With r²SCAN, we obtain for In2PdLi (Fm-3m, no. 225) an unscreened plasma energy of the conduction electrons of 7.05 eV, an energy of the lowest plasmon mode of 12.00 eV, a solar absorptivity of the opaque material of 32 %, a visible transmittance T_vis at a film thickness of 10 nm of 20 % and a mean ε2 over 800–2500 nm (interband only, no Drude term) of 19.